Simulation summary

[DD-PBE0 on HSE06 geometries] silicon-I, point defect Cd_{Si}, charge +1, spin 3/2, about Td symmetry, nucleus: Si with 4 Si at 2.35 to 2.36 Å, 9.73 Å from the atom with the most spin, mean of 12 alike: net spin on the atom (in its Voronoi cell) = 0.011 electrons